First-principles data

[harmonic transition-state theory on optB88-vdW//rev-vdW-DF2] the reaction HCOOH* + Cl* → HCOO* + HCl* on Rh(111) (remark: the same calculation in rev-vdW-DF2 missed its lab check on barriers): log10(kf/s⁻¹) at 200 °C, per site at unit coverages = 5.2, log10(kf/s⁻¹) at 300 °C, per site at unit coverages = 6.7, log10(kf/s⁻¹) at 400 °C, per site at unit coverages = 7.7, log10 of the backward rate constant in site⁻¹ s⁻¹ at 300 °C and unit coverages = 11.9
[harmonic transition-state theory on r2SCAN+rVV10//rev-vdW-DF2] the reaction Ti(NH2)I* → TiI* + NH2* on N/Ti-terminated TiN(100) (remark: the same calculation in rev-vdW-DF2 missed its lab check on barriers): base-10 logarithm of the forward reaction rate constant in s⁻¹ at 200 °C = -7.0, base-10 logarithm of the forward reaction rate constant in s⁻¹ at 300 °C = -3.6, base-10 logarithm of the forward reaction rate constant in s⁻¹ at 400 °C = -1.1, log10 of the backward rate constant in site⁻¹ s⁻¹ at 300 °C and unit coverages = 11.1
[harmonic transition-state theory on rev-vdW-DF2] breakdown of RuH(PF2)2(PF3) already adsorbed on ruthenium (0001) into RuH(PF2)(PF3)* and PF2* (remark: this method missed its lab check on barriers; an earlier saddle may be higher): base-10 logarithm of the forward reaction rate constant in s⁻¹ at 200 °C = 6.4, base-10 logarithm of the forward reaction rate constant in s⁻¹ at 300 °C = 7.5, base-10 logarithm of the forward reaction rate constant in s⁻¹ at 400 °C = 8.2, log10 of the backward rate constant in site⁻¹ s⁻¹ at 300 °C and unit coverages = 9.6
[harmonic transition-state theory on r2SCAN+rVV10//rev-vdW-DF2] the reaction CF2C(O)CC(CF3)O* → CF3C(O)CCO* + CF2* on Ir(211) (remark: the same calculation in rev-vdW-DF2 missed its lab check on barriers): base-10 logarithm of the forward reaction rate constant in s⁻¹ at 200 °C = 6.7, base-10 logarithm of the forward reaction rate constant in s⁻¹ at 300 °C = 7.9, base-10 logarithm of the forward reaction rate constant in s⁻¹ at 400 °C = 8.8, log10 of the backward rate constant in site⁻¹ s⁻¹ at 300 °C and unit coverages = -0.3
[harmonic transition-state theory on RPBE//rev-vdW-DF2] bond scission of adsorbed AlHI2 that gives AlHI* and I* on copper (111): base-10 logarithm of the forward reaction rate constant in s⁻¹ at 200 °C = 11.6, base-10 logarithm of the forward reaction rate constant in s⁻¹ at 300 °C = 11.7, base-10 logarithm of the forward reaction rate constant in s⁻¹ at 400 °C = 11.9, reactive sticking coefficient at 300 °C (log10) = 0.0
[harmonic transition-state theory on RPBE//rev-vdW-DF2] bond cleavage in HN(CH3)2* yielding N(CH3)2* + H* on ε-TaN(10-11) terminated by N atoms: base-10 logarithm of the forward reaction rate constant in s⁻¹ at 200 °C = 5.5, base-10 logarithm of the forward reaction rate constant in s⁻¹ at 300 °C = 6.8, base-10 logarithm of the forward reaction rate constant in s⁻¹ at 400 °C = 7.7, log10 of the backward rate constant in site⁻¹ s⁻¹ at 300 °C and unit coverages = -0.9, reactive sticking coefficient at 300 °C (log10) = -1.1
[harmonic transition-state theory on rev-vdW-DF2] the reaction HCOOH* → CHOH* + O* on Mo(110) precovered with 5.3 Br per nm², 1.12 nm² cell (remark: this method missed its lab check on clean surfaces' barriers; the layer rearranges into a higher form than its reference, and a lower one may exist; the barrier may be too high, as the path starts above the reactants' lowest state): base-10 logarithm of the forward reaction rate constant in s⁻¹ at 200 °C = 9.3, base-10 logarithm of the forward reaction rate constant in s⁻¹ at 300 °C = 10.0, base-10 logarithm of the forward reaction rate constant in s⁻¹ at 400 °C = 10.5
[harmonic transition-state theory on r2SCAN+rVV10//rev-vdW-DF2] reaction Si2H6* + F* → SiH3SiH2* + HF* on Si-terminated C54-TiSi2(111) (remark: the same calculation in rev-vdW-DF2 missed its lab check on barriers): log10(kf/s⁻¹) at 200 °C, per site at unit coverages = -5.9, log10(kf/s⁻¹) at 300 °C, per site at unit coverages = -2.7, log10(kf/s⁻¹) at 400 °C, per site at unit coverages = -0.4, log10 of the backward rate constant in site⁻¹ s⁻¹ at 300 °C and unit coverages = 4.5
[harmonic transition-state theory on optB88-vdW//rev-vdW-DF2] bond scission of adsorbed SiCl2CH3 that gives SiClCH3* and Cl* on nickel (111) (remark: the same calculation in rev-vdW-DF2 missed its lab check on barriers): base-10 logarithm of the forward reaction rate constant in s⁻¹ at 200 °C = 12.5, base-10 logarithm of the forward reaction rate constant in s⁻¹ at 300 °C = 12.5, base-10 logarithm of the forward reaction rate constant in s⁻¹ at 400 °C = 12.6, log10 of the backward rate constant in site⁻¹ s⁻¹ at 300 °C and unit coverages = 8.0
[harmonic transition-state theory on RPBE//rev-vdW-DF2] the reaction Si2H6* + Br* → SiH3SiH2* + HBr* on Si-terminated Mo3Si(110) (remark: an adsorbate has partly split): log10(kf/s⁻¹) at 200 °C, per site at unit coverages = 4.2, log10(kf/s⁻¹) at 300 °C, per site at unit coverages = 5.9, log10(kf/s⁻¹) at 400 °C, per site at unit coverages = 7.2, log10 of the backward rate constant in site⁻¹ s⁻¹ at 300 °C and unit coverages = 10.3
[harmonic transition-state theory on r2SCAN+rVV10//rev-vdW-DF2] reaction Al(C2H5)(EtCp)* → Al(C2H5)* + (EtCp)* on Al/Ir-terminated IrAl(110) (remark: the same calculation in rev-vdW-DF2 missed its lab check on barriers): base-10 logarithm of the forward reaction rate constant in s⁻¹ at 200 °C = 8.6, base-10 logarithm of the forward reaction rate constant in s⁻¹ at 300 °C = 9.5, base-10 logarithm of the forward reaction rate constant in s⁻¹ at 400 °C = 10.1, log10 of the backward rate constant in site⁻¹ s⁻¹ at 300 °C and unit coverages = 8.9
[harmonic transition-state theory on optB88-vdW//rev-vdW-DF2] reaction CHCHC* → C2H2* + C* on Al-terminated θ-CuAl2(001) (remark: the same calculation in rev-vdW-DF2 missed its lab check on barriers): base-10 logarithm of the forward reaction rate constant in s⁻¹ at 200 °C = 0.8, base-10 logarithm of the forward reaction rate constant in s⁻¹ at 300 °C = 2.8, base-10 logarithm of the forward reaction rate constant in s⁻¹ at 400 °C = 4.3, log10 of the backward rate constant in site⁻¹ s⁻¹ at 300 °C and unit coverages = 6.9
[harmonic transition-state theory on rev-vdW-DF2] the reaction CH3NCH2* → CH3NCH* + H* on Si-terminated CoSi2(111) (remark: this method missed its lab check on barriers): base-10 logarithm of the forward reaction rate constant in s⁻¹ at 200 °C = 7.0, base-10 logarithm of the forward reaction rate constant in s⁻¹ at 300 °C = 8.3, base-10 logarithm of the forward reaction rate constant in s⁻¹ at 400 °C = 9.2, log10 of the backward rate constant in site⁻¹ s⁻¹ at 300 °C and unit coverages = 5.8, reactive sticking coefficient at 300 °C (log10) = 0.0
[harmonic transition-state theory on r2SCAN+rVV10//rev-vdW-DF2] the reaction SiHBr2* → SiBr2* + H* on Si-terminated NbSi2(10-12) (remark: the same calculation in rev-vdW-DF2 missed its lab check on barriers): base-10 logarithm of the forward reaction rate constant in s⁻¹ at 200 °C = 11.3, base-10 logarithm of the forward reaction rate constant in s⁻¹ at 300 °C = 11.6, base-10 logarithm of the forward reaction rate constant in s⁻¹ at 400 °C = 11.9, log10 of the backward rate constant in site⁻¹ s⁻¹ at 300 °C and unit coverages = 8.4
[harmonic transition-state theory on RPBE//rev-vdW-DF2] elementary step *Hf(NH2)Br → *Hf(HBr)(NH) on the Hf/N-terminated (100) surface of HfN (remark: the program warned about an electronic state; probably too high; only an estimate, as no saddle converged): base-10 logarithm of the forward reaction rate constant in s⁻¹ at 200 °C = -13.0, base-10 logarithm of the forward reaction rate constant in s⁻¹ at 300 °C = -8.1, base-10 logarithm of the forward reaction rate constant in s⁻¹ at 400 °C = -4.7
[harmonic transition-state theory on optB88-vdW//rev-vdW-DF2] reaction NiCl* → Ni* + Cl* on Al/Ni-terminated NiAl(110) precovered with 7.5 AlCl per nm², 0.94 nm² cell (remark: the same calculation in rev-vdW-DF2 missed its lab check on clean surfaces' barriers; the layer rearranges into a higher form than its reference, and a lower one may exist; the barrier may be far too high, as the top wasn't joined to the reactant; no saddle, as the path falls straight to the products): base-10 logarithm of the forward reaction rate constant in s⁻¹ at 200 °C = 3.4, base-10 logarithm of the forward reaction rate constant in s⁻¹ at 300 °C = 4.9, base-10 logarithm of the forward reaction rate constant in s⁻¹ at 400 °C = 6.0
[harmonic transition-state theory on rev-vdW-DF2] the reaction SiHCl2* → SiHCl* + Cl* on W(110) (remark: this method missed its lab check on barriers; the saddle is mainly another motion than the bond's breaking): base-10 logarithm of the forward reaction rate constant in s⁻¹ at 200 °C = 12.3, base-10 logarithm of the forward reaction rate constant in s⁻¹ at 300 °C = 12.3, base-10 logarithm of the forward reaction rate constant in s⁻¹ at 400 °C = 12.3, log10 of the backward rate constant in site⁻¹ s⁻¹ at 300 °C and unit coverages = 3.3
[harmonic transition-state theory on optB88-vdW//rev-vdW-DF2] SiClN(C(CH3)(NCH(CH3)2))(CH(CH3)2)* → SiN(C(CH3)(NCH(CH3)2))(CH(CH3)2)* + Cl* on the Co/Si-terminated CoSi(100) surface (remark: the same calculation in rev-vdW-DF2 missed its lab check on barriers): base-10 logarithm of the forward reaction rate constant in s⁻¹ at 200 °C = 10.0, base-10 logarithm of the forward reaction rate constant in s⁻¹ at 300 °C = 10.6, base-10 logarithm of the forward reaction rate constant in s⁻¹ at 400 °C = 11.0, log10 of the backward rate constant in site⁻¹ s⁻¹ at 300 °C and unit coverages = 11.9
[harmonic transition-state theory on optB88-vdW//rev-vdW-DF2] the reaction Ti(CH3)* → Ti(CH2)* + H* on Al-terminated Al3Ti(110) (remark: the same calculation in rev-vdW-DF2 missed its lab check on barriers; the barrier may be too low, as DFT didn't follow the whole path): base-10 logarithm of the forward reaction rate constant in s⁻¹ at 200 °C = 5.4, base-10 logarithm of the forward reaction rate constant in s⁻¹ at 300 °C = 6.7, base-10 logarithm of the forward reaction rate constant in s⁻¹ at 400 °C = 7.6
[harmonic transition-state theory on optB88-vdW//rev-vdW-DF2] cleavage of Rh(CH2CHCH2)2(CH2CHCH)* into Rh(CH2CHCH2)2* and CH2CHCH* on MnP-type RhSi(011) terminated by Si (axis convention b < a < c) (remark: the same calculation in rev-vdW-DF2 missed its lab check on barriers; the saddle has no imaginary mode on a rigid slab; the barrier may be too low, as DFT didn't follow the whole path): base-10 logarithm of the forward reaction rate constant in s⁻¹ at 200 °C = 6.0, base-10 logarithm of the forward reaction rate constant in s⁻¹ at 300 °C = 7.3, base-10 logarithm of the forward reaction rate constant in s⁻¹ at 400 °C = 8.3, log10 of the backward rate constant in site⁻¹ s⁻¹ at 300 °C and unit coverages = 0.8
[harmonic transition-state theory on RPBE//rev-vdW-DF2] splitting of COOH* into CO* and OH* on the RuAl(100) surface with aluminum as the outermost layer: base-10 logarithm of the forward reaction rate constant in s⁻¹ at 200 °C = 4.2, base-10 logarithm of the forward reaction rate constant in s⁻¹ at 300 °C = 5.7, base-10 logarithm of the forward reaction rate constant in s⁻¹ at 400 °C = 6.7, log10 of the backward rate constant in site⁻¹ s⁻¹ at 300 °C and unit coverages = 0.7
[harmonic transition-state theory on r2SCAN+rVV10//rev-vdW-DF2] the reaction Al(CH2CHCH2)(C2H5)2* → Al(CH2CHCH2)(C2H5)* + C2H5* on Al/Rh-terminated RhAl(110) (remark: the same calculation in rev-vdW-DF2 missed its lab check on barriers): base-10 logarithm of the forward reaction rate constant in s⁻¹ at 200 °C = 10.8, base-10 logarithm of the forward reaction rate constant in s⁻¹ at 300 °C = 11.3, base-10 logarithm of the forward reaction rate constant in s⁻¹ at 400 °C = 11.7, reactive sticking coefficient at 300 °C (log10) = 0.0
[harmonic transition-state theory on optB88-vdW//rev-vdW-DF2] the reaction SiCl2OCH(CH2N(CH3)2)(CH3)* → dmap* + SiCl2* on Ni-terminated δ-Ni2Si(100) (axes b < a < c), dmap: 1-dimethylamino-2-propoxide (remark: the same calculation in rev-vdW-DF2 missed its lab check on barriers; the barrier may be too low, as DFT didn't follow the whole path): base-10 logarithm of the forward reaction rate constant in s⁻¹ at 200 °C = 0.5, base-10 logarithm of the forward reaction rate constant in s⁻¹ at 300 °C = 2.7, base-10 logarithm of the forward reaction rate constant in s⁻¹ at 400 °C = 4.2, log10 of the backward rate constant in site⁻¹ s⁻¹ at 300 °C and unit coverages = 7.1
[harmonic transition-state theory on rev-vdW-DF2] bond scission in MoOI4* yielding MoOI3* + I* on hexagonal MoSi2(10-11) terminated by Si atoms (remark: this method missed its lab check on barriers; the saddle has no imaginary mode on a rigid slab; the saddle is mainly another motion than the bond's breaking; further bonds break past the saddle): base-10 logarithm of the forward reaction rate constant in s⁻¹ at 200 °C = 10.5, base-10 logarithm of the forward reaction rate constant in s⁻¹ at 300 °C = 10.9, base-10 logarithm of the forward reaction rate constant in s⁻¹ at 400 °C = 11.1, reactive sticking coefficient at 300 °C (log10) = 0.0
[harmonic transition-state theory on RPBE//rev-vdW-DF2] the reaction cyclo[CH2CH2CH2CH2CH2]* → cyclo[CH2CH2CH2CH2CH]* + H* on Si-terminated TaSi2(10-12) (remark: the barrier may be too low, as DFT didn't follow the whole path; the reactant is unbound in this method, so this means little): base-10 logarithm of the forward reaction rate constant in s⁻¹ at 200 °C = -3.3, base-10 logarithm of the forward reaction rate constant in s⁻¹ at 300 °C = -0.6, base-10 logarithm of the forward reaction rate constant in s⁻¹ at 400 °C = 1.2
[harmonic transition-state theory on RPBE//rev-vdW-DF2] surface reaction CHCHCC_ads → CCHCC_ads + H_ads on CoAl(110), Al/Co termination: base-10 logarithm of the forward reaction rate constant in s⁻¹ at 200 °C = 8.2, base-10 logarithm of the forward reaction rate constant in s⁻¹ at 300 °C = 9.1, base-10 logarithm of the forward reaction rate constant in s⁻¹ at 400 °C = 9.8, log10 of the backward rate constant in site⁻¹ s⁻¹ at 300 °C and unit coverages = 6.8